Compound; Symmetry; Method; B0 [GPa]
Y3Ge8; Immm, #71; DFT-r2SCAN; 79